First-principles data

Within r2SCAN+rVV10, the band of the symmetric Si-Cl stretch of Cl bonded to Si (one mode per cell) at the reacting site before the step O-H* + O-SiCl3* → (O)2SiCl2* + HCl (earlier: SiCl4 binds at O-H and loses Cl as HCl) on a-SiO2 surface at a coverage of 4.1 OH/nm² (1.5 nm² surface cell) (remark: one small patch, and a learned potential made the glass; less sure, as it couples to atoms that were held) is found to have a contribution of the assigned motion to the band of 80 %.